Computed values

[optB88-vdW//r2SCAN+rVV10] TiN(100) (clean surface), reaction [C6H6N]* + Si2Cl6 → Cl* + [C6H6N]Si(SiCl3)Cl2 at a full inhibitor layer of aniline (bound by aniline → C6H6N* + ½ H2; 4.5 per nm²), 1.78 nm² cell (remark: not checked against measurements; a higher saddle may lie on the way; its electronic state is in doubt): ETS − EIS, with the adsorbed state as initial state (IS) = 2.64 eV